Calculated properties

PET-OMat-S (machine-learned potential) predicts that tetragonal Ba2FeTaO6 in #123 (biaxial ε_∥ = -1%, (001) plane) (remark: not the ground state) has an E_strain of 2.705 meV atom⁻¹ and an avg. in-plane stress (+ = tension) of -3.182 GPa. r2SCAN gives PbSnSTe in Pmm2 (+3% biaxial strain in the (001) plane) an E_strain of 13.24 meV atom⁻¹ and an avg. in-plane stress (+ = tension) of 2.180 GPa.